First-principles data

Task: estimate the PBEsol result for a Cl-for-O substitution (Cl_O) in IrBa₂O₄ [P4/mmm, No. 123] (1/16 substitution) (remark: not the ground state; doubtful: the moment doesn't fit the electron count, so bands are partly filled on this k-mesh).
Answer: density of states within about 0.4 eV of the Fermi level 0.432 states/eV per atom, spin polarisation near the Fermi level -14.01 %, net spin moment of the cell 10.4 μB and largest spin moment on one atom 1.184 μB